| Compound | System | Functional | Remark | log10 of the pseudo-first-order rate constant in s⁻¹ at 100 Pa of co-reactant and 200 °C | log10 of the pseudo-first-order rate constant in s⁻¹ at 100 Pa of co-reactant and 300 °C | log10 of the pseudo-first-order rate constant in s⁻¹ at 100 Pa of co-reactant and 400 °C |
|---|---|---|---|---|---|---|
| the gas-phase reaction Ru(Me-amd)3 + H2O → Ru(OH)(Me-amd)2 + HMe-amd | Me-amd: N,N'-dimethylacetamidinato | transition-state theory on r²SCAN-D4//PBE0-D3(BJ) | not checked against measurements; the saddle lies below the separated products; the barrier from the reactants' complex may be much higher | -0.1 | 1.2 | 1.5 |
| the gas-phase reaction MoCl6 + NH3 → MoCl5(NH2) + HCl | - | transition-state theory on CCSD(T)//PBE0-D3(BJ) | not checked against measurements; the barrier from the reactants' complex may be much higher | -2.8 | -1.8 | -1.0 |